r2SCAN+rVV10 gives the band of the skeletal bend at C bonded to two C, O and Ru (mixed with the rock of CH3 bonded to C; the 2nd highest in wavenumber of 4 such; one mode per cell) at the reacting site after the step Cu(acac)2 → Cu(acac)* + acac* on Ru(0001) with no preadsorbed species (cell area 1.0 nm²) (remark: not checked against measurements; the product may have lower forms) an IIR per cell (E ⊥ surface) of 1.8 km/mol.